First-principles data

Calculations on Gd2Mg3Tl3 [Fmmm] with LDA yield a magnetic moment of 0.00 μB/atom.